Simulation summary

| Crystal | Space group | System | Method | Net magnetic moment [μB/atom] |
|---|---|---|---|---|
| Co3Ti2S2 | R-3m, #166 | same cell size and shape as Co3Sn2S2 | r²SCAN | 0.14 |